ullmannite-type IrSbSe (P213)
functional: BLYP
remark: doubtful: it includes the strain energy of another functional's geometry
formation energy: -0.2 eV atom⁻¹

tetragonal RuFeCr2V12 (I4/mmm, no. 139)
functional: SCAN
remark: doubtful: it includes the strain energy of another functional's geometry
formation energy: -0.1 eV atom⁻¹

M-type GdTaO4 (C2/c), (010) surface, 5.5 Å film
functional: PBEsol
maximum site-projected spin moment: 6.833 Bohr magnetons

monoclinic Y5SiSe5(100) surface (C2/m, no. 12), 12.1 Å thick
functional: PBEsol
remark: doubtful
workfunction: 3.5 eV

monoclinic Al4Cu3Ag2Ti (Cm, no. 8), Cd_Ag defect (13-fold site), 1 out of 6
functional: TM
remark: doubtful: it includes the strain energy of another functional's geometry
substitution energy E_sub: 0.4 eV

trigonal IrNaRb2Br6 (P-3m1, no. 164)
functional: r2SCAN+D3(BJ)-ATM+SOC
remark: doubtful: it includes the strain energy of another functional's geometry
formation energy: -1.5 eV atom⁻¹

tetragonal LuLiS2 (I41/amd, no. 141)
functional: r²SCAN
formation energy: -2.1 eV atom⁻¹

tetragonal SnCs2Cl3Br (I4mm, no. 107), Ga_Sn defect, 1 out of 5
functional: r²SCAN
remark: doubtful
total magnetic moment per cell: 0.111 Bohr magnetons
maximum site-projected spin moment: 0.040 Bohr magnetons

tetragonal IrRuBaAs2(100) surface (I-4m2, no. 119), 4.1 Å thick
functional: r²SCAN
workfunction: 4.3 eV

hexagonal Sn2Zn3CuPt (P63/mmc, no. 194), Zn_Sn× defect, 42-atom cell, μi = μi(pure element)
functional: PBEsol
remark: doubtful
formation energy E_f: 0.0 eV

tetragonal Sn5AuP4(100) surface (I4/mmm, no. 139), 3.9 Å thick
functional: HSEsol
workfunction: 4.8 eV

La6Sn3O2 (I4/mmm)
functional: SevenNet-0 (machine-learned potential)
min. optical phonon freq. at Γ (imag. as negative): 31.86 1/cm